First-principles data

a-Ga-Zn-O (cation ratio Ga:Zn = 2:1), O atom (bonded to 2 Ga and 1 Zn; to 2 Ga without the defect; 3.54 Å from the defect) at interstitial H (charge -1; as H on metal; nearest metals Ga at 1.6 Å, Zn at 2.1 Å, Ga at 2.3 Å, Ga at 2.9 Å and Ga at 3.1 Å) / r2SCAN (remark: such values missed their lab check; a learned potential made the glass; usually not the lowest form at this charge; includes a lasting rearrangement of the glass) / ¹⁷O quadrupole coupling constant (C_Q): 3.52 MHz / η (EFG): 0.63
gaseous COI2, name: diiodooxocarbon / binary-encounter-Bethe (BEB) theory on G0W0 levels//ωB97X-D3(BJ) (remark: not checked against measurements) / total ionization cross section at an incident electron energy of 10 eV: 0.0232 Å² / total ionization cross section at an incident electron energy of 12 eV: 1.24 Å² / total ionization cross section at an incident electron energy of 15 eV: 3.49 Å² / total ionization cross section at an incident electron energy of 20 eV: 6.68 Å² / total ionization cross section at an incident electron energy of 30 eV: 10.7 Å² / total ionization cross section at an incident electron energy of 50 eV: 13.3 Å²
silicon, Ga_Si–Ga_Si complex, net spin 0 μB at charge 0 and 1 μB at charge -1 / r2SCAN + one-dimensional multiphonon theory with HSE06 coupling (remark: from an extrapolated curve; such values missed their lab check badly, and real capture can be far faster) / electron trapping cross-section at room temperature, direct multiphonon mechanism, trap charge 0 before capture: 1.6e-16 cm²
one O2 molecule on free-standing pristine monolayer InSe / r2SCAN+rVV10 (remark: the gas bonds to the opening on its way, and may stay there; the molecule can also react with the sheet) / ΔZPE at the permeation transition state relative to the gas phase: 0.015 eV
β-Si3N4(0001) with 6.0 NH2 and 6.0 NH per nm², reaction N-H* + Al(iBu)3 → N-Al(iBu)2* + isobutane (first ligand exchange), 1.50 nm² cell / rev-vdW-DF2//r2SCAN+rVV10 (remark: r2SCAN+rVV10 missed its lab check on barriers) / activation energy Ea measured from the adsorbed state: 1.23 eV / energy of the transition state with respect to the infinitely separated reactants: -0.36 eV / reverse barrier from the adsorbed products: 1.38 eV / overall barrier Eb (biggest climb from any state to a downstream state, up to and including desorption): 1.23 eV
cubic diamond (carbon), H_i–Sn_C complex, in its lowest form at each charge / HSE06 (remark: the pair may not be bound) / relaxation volume ΔV_rel of the -1 charge state, Fermi energy at the valence band edge: 21.5 Å3 / relaxation volume ΔV_rel of the -1 charge state, Fermi energy at the conduction band edge: 20.7 Å3 / biaxial strain coefficient of the defect formation energy ((001) plane, tensile positive), lowest value over all orientations, charge state -1, Fermi energy at the valence-band edge: -1219 meV/% / max. slope of formation energy vs. (001) biaxial tensile strain across orientational variants of the defect, q = -1, EF = VBM: -899 meV/% / strain sensitivity of the defect formation energy under [110] uniaxial tensile stress, signed minimum over orientations (q = -1, Fermi level at VBM): -742 meV/% / max. dE_f/dε over orientations (uniaxial stress ∥ [110], tensile ε > 0, q = -1, EF = E_VBM): -427 meV/%
atomic Cl adsorbed on Si-terminated IrSi(011) (axes b < a < c) precovered with 5.1 F per nm², 1.57 nm² cell / rev-vdW-DF2 (remark: this method missed its lab check on clean surfaces) / surface binding energy of the adsorbate, Eb (negative if bound): -2.84 eV / adsorption energy difference from the bare surface (positive if weaker): 0.81 eV
α-cristobalite SiO2(101) with a single-silanol density of 4.9 nm⁻², reaction O-Ta(NMe2)4* + N2H4 → O-Ta(NMe2)3(NHNH2)* + HNMe2 (co-reactant's ligand exchange; following O-H* + Ta(NMe2)5 → O-Ta(NMe2)4* + HNMe2; the grafted Ta is bonded to one O of the surface), 1.63 nm² cell / r2SCAN+rVV10 (remark: the saddle covers only a later part of the step) / lower limit for the imaginary reaction-coordinate frequency of the activated complex: 210 cm^-1
carbon atom adsorbed on the Si termination of ZrSi2(021), axes c < a < b, 1.6 C atoms/nm², most stable site / rev-vdW-DF2 / C vibrational frequency (lowest of three modes, frozen lattice): 356 cm^-1 / vibrational wavenumber of C in the frozen host (intermediate mode of three): 372 cm^-1 / highest of the three vibrational frequencies of C (host atoms fixed): 846 cm^-1
HZO (Pc), C_O–C_O complex, polar orthorhombic phase, Hf and Zr in alternate (001) planes, charge +4, at a 4-fold site of O, C1 symmetry, local vibrational mode: the 2nd highest of 4 / r2SCAN (remark: its lab check passed, but had no case like this; the structure may be metastable in r2SCAN) / wave number within the harmonic approximation: 1092 cm^-1 / ω_harm (both defect ¹²C → ¹³C): 1060 cm^-1
bare ruthenium (0001) substrate, band of the C-H stretch of CH3 bonded to Si (the lower in wavenumber of 2 such; one mode per cell) at the reacting site after the step SiMe3* → SiMe2* + Me* (earlier: SiMe3(NMe2) dissociates at its bond to NMe2), 1.0 nm² cell / PBEsol (remark: not checked against measurements; the product may have lower forms) / IR intensity per cell from the dynamic dipole normal to the surface: 0.3 km/mol
adsorbate-free Al(111) surface, ordered monolayer of the phosphonic acid C10H6F17O3P (R-PO(OH)2 → RPO3H* + ½ H2, R = 1H,1H,2H,2H-perfluorodecyl), 3.63 molecules per nm², 1 per cell / BEEF-vdW on rev-vdW-DF2 geometries (remark: not checked against measurements; a thicker slab binds a little more weakly) / energy change per molecule on reaction of the gas with the uncoated surface (negative if energy is released): -2.90 eV
gallium nitride, S_N–Be_Ga complex, in its lowest form at each charge / r2SCAN (remark: not checked against measurements) / lowest principal elastic dipole moment at charge 0 (positive sign: defect expands the lattice): 4.2 eV / median of the three elastic dipole tensor eigenvalues for the defect with charge 0 (positive when the crystal tends to expand): 4.8 eV / largest principal value of the elastic dipole tensor in charge state 0 (positive for lattice expansion): 7.6 eV
gallium arsenide, W_Ga defect, in its lowest form at each charge / r2SCAN (remark: the spin is unsure) / transition level ε(+/0) measured from the VBM: 0.76 eV / pressure coefficient of the (+1/0) transition level relative to the valence band maximum: -13 meV/GPa / pressure coefficient of the energy separation from the (+1/0) level up to the CBM: 124 meV/GPa
CF2/a-HfO2, clean amorphous surface, coverage 0.84 per nm², reacted: split into CF (on Hf and O) and F (on Hf), 1 C-F bond opened / RPBE-D3//r2SCAN+rVV10 (remark: not checked against measurements; one small patch, and a learned potential made the glass; other products may be lower) / energy change on reactive adsorption of the gas-phase molecule (negative if exothermic): -3.33 eV
amorphous In-Ga-Zn-O (In:Ga:Zn = 3:1:1), O atom (bonded to 2 In, 1 Ga and 1 Zn; 3.17 Å from the defect) at an O vacancy (charge 0; the missing O was bonded to 4 In; nearest metals In at 1.8 Å, In at 1.9 Å, In at 2.3 Å, In at 2.8 Å and Zn at 3.8 Å) / LAK on r2SCAN geometries (remark: such values missed their lab check; a learned potential made the glass; the structure isn't a minimum in HSE06; includes a lasting rearrangement of the glass) / ¹⁷O quadrupole coupling constant (C_Q): 1.33 MHz
MgO (Fm-3m), B on O's site, neutral, 3 unpaired electrons / r2SCAN / off-center displacement of B: 0.00 Å
freestanding HfO2 membrane with (001) faces and 6 cation layers, derived from the monoclinic P21/c polymorph, 2×1 cell, bare, doped with 1 Ce for Hf per 53 Å² cell, dopants in the middle layers / PBEsol on r2SCAN+rVV10 geometries (remark: not checked against measurements) / Ce solution energy with fluorite CeO2 as the Ce source and monoclinic HfO2 as the sink: 0.839 eV per Ce / unsigned change in vacuum-level step relative to the undoped film: 0.01 eV
H3PO4-promoted hydrolytic cleavage of the Si(NH2)2-NH bond (Si–N) in cyclic Si(NH2)2NH(SiH2NH)3 (a cluster model for silicon nitride) in water, 3 further explicit waters, etchant at 1 mol/L, associative path / LC-ωPBE-D3(BJ)/SMD//B3LYP-D4 (remark: this method missed its lab check; in ωB97M-V/SMD it lies below a neighboring minimum, so is no barrier from that side) / TS4 Gibbs energy ΔG referenced to the separate reactants at 25 °C (transfer of hydrogen): -40.9 kJ/mol
the reaction Hf(NH)Br* → HfBr* + NH* on Hf/N-terminated HfN(100) / r2SCAN+rVV10//rev-vdW-DF2 (remark: this method puts whole depositions too far uphill) / energy change of the surface reaction, each species adsorbed on its own: 2.30 eV
MgZnSe2 (P-4m2), Cr on Mg's site, an ordered alloy / r2SCAN+rVV10 with HSE06 band edges (remark: less sure for a partly filled d or f shell; the host's gap may be too narrow; this method missed its lab check) / transition level ε(+/0) measured from the VBM: 1.08 eV / transition level ε(+/0) measured down from the CBM: 1.86 eV / transition level ε(0/−) measured from the VBM: 2.42 eV / transition level ε(0/−) measured down from the CBM: 0.52 eV
monoclinic HfO2(010) sandwiched between Mo(110) electrodes with 5.6 additional O atoms/nm², O atom (bonded to 1 Mo at 2.01 Å and 2 Hf at 2.03 to 2.05 Å; 2.9 Å from the defect's centre; 1.9 Å into the monoclinic HfO2(010) from the electrode's outer plane) at N on O's site (1.7 Å into the monoclinic HfO2(010) from the electrode's outer plane) in a stack / r2SCAN (remark: one small model of the interface) / ground-state QTAIM charge of O: -1.27 e / electron gain Δn at the core-hole site (bands within ~1 eV of EF): -0.03
monoclinic gallium oxide, Pt_Ga defect, charge 0, spin 1/2, on the Ga site with 6 O at a mean 2.00 Å, about C1 symmetry, nucleus: O with 3 Ga at 1.89 to 2.11 Å and 1 Pt at 2.06 Å, 2.06 Å from the atom with the most spin / r2SCAN on HSE06 geometries (remark: in a test radical the isotropic part was over 25% off the all-electron value) / a_iso(¹⁷O): -12.8 MHz / A_dip(¹⁷O) (A∥ = A_iso + 2A_dip): -2.80 MHz
polar o-phase of ZrO2 (Pca2₁), (011) film at -2% biaxial strain, uniform polarization reversal with the polar and spacer layers swapping roles / r2SCAN (remark: the same calculation in r2SCAN+rVV10 missed its lab check; real films switch at far lower fields) / ideal coercive field from the steepest point of the switching energy profile, forward: 9.2 MV/cm / intrinsic coercive field from the maximum slope of the switching path, backward: 9.2 MV/cm